DFT results

Ge3Si2C (Imm2, no. 44), (100)-oriented surface, 5.5 Å thick by DFT (LDA) -> work function 5.11 eV
Nb3Te4 (P63/m), (0001) surface, 9.1 Å film by DFT (PBE) -> work function 4.44 eV
Pt2Mo-type VNi2 (Immm, no. 71), (001)-oriented surface, 7.4 Å thick by DFT (PBEsol) -> work function 4.48 eV
In2Bi (P-6m2), (11-20) surface, 5.4 Å film by DFT (PBEsol) -> work function 4.02 eV
CsC8 (P6/mmm), (10-10) surface, 4.3 Å film by DFT (PBEsol) -> work function 4.20 eV
ZnAl3C3 (R3m), (11-20) surface, 8.4 Å film by DFT (r2SCAN) -> work function 4.95 eV
In, (001) film, about 13 Å thick, with Pd for the outermost In by DFT (PBEsol) -> work function 4.11 eV
C49 TiSi2 (Cmcm), (001) surface, 3.6 Å film by DFT (PBE) -> work function 4.33 eV; vs experiment: TiSi2 (Fddd): work function 3.95 eV
orthorhombic NiGe (Pnma), (100) surface, 5.3 Å film by DFT (PBEsol) -> work function 4.53 eV
WGe2 (I4/mmm), (001) surface, 8.2 Å film by DFT (PBE) -> work function 4.33 eV
PtGa, (110) thin film, thickness ≈ 10 Å, Al substituted for the outermost Ga by DFT (PBEsol) -> work function 4.61 eV
TiRuGe (P4/nmm, no. 129), (001)-oriented surface, 18.2 Å thick by DFT (PBEsol) -> work function 3.93 eV